## In4BaSi3 [P4/mmm]
SCAN results
DOS within ~0.2 eV of EF: 0.426 states/eV per atom

## MoTiSi2 [Pmm2]
DFT-LDA results
DOS within ~0.2 eV of EF: 0.461 states/eV per atom
average vF: 5.183 10⁵ m/s